Simulation summary

At the HSEsol+SOC level, the (100) surface plane of La2Rh2Au [P4/mbm] (7.4 Å slab) shows a theoretical E_gap of 0.00 eV.
At the DFT-HSE06 level, the (010) surface plane of BaRh2In5 [Immm] (11.7 Å slab) shows a theoretical E_gap of 0.00 eV.
According to DFT-PBEsol, a (100) surface slab of Pt2Pd3Zn2 (thickness ≈ 13 Å, indices referred to the ordered cell, Ni substituted for the outermost Pd) has a theoretical E_gap of 0.00 eV.
According to DFT-HSE06, the (100) surface of BaIr2GaSn [P4/nmm] (6.6 Å film) has a theoretical E_gap of 0.00 eV.
At the DFT-r2SCAN level, the (10-10) surface plane of SrMgSe2 [R-3m] (9.5 Å slab) (remark: doubtful: the cells may differ in a second way, such as a distortion that only some of them made, so their differences needn't come from the stated change) shows a theoretical E_gap of 1.32 eV.
At the optB88-vdW level, the (110) surface plane of ScHfZn2 [P4/mmm] (4.6 Å slab) shows a theoretical E_gap of 0.00 eV.
At the HISS level, the (0001) surface plane of Ir2Pt [P-3m1] (20.0 Å slab) shows a theoretical E_gap of 0.00 eV.
At the DFT-HSE06 level, ZrCu2Ga [P63/mmc] shows a theoretical E_gap of 0.00 eV.
According to DFT-HSE06, Zr2PtPdGa2 [P-6m2] has a theoretical E_gap of 0.00 eV.
According to r2SCAN+rVV10, the (100) surface plane of FeCo5Ni2 [I4/mmm] (6.9 Å slab) has a theoretical E_gap of 0.00 eV.
According to DFT-HSE06, SrAg2SeTe [P3m1] has a theoretical E_gap of 1.21 eV.
At the DFT-HSE06 level, the (10-10) surface of Y2Pt4InAl [P-3m1] (11.5 Å film) shows a theoretical E_gap of 0.00 eV.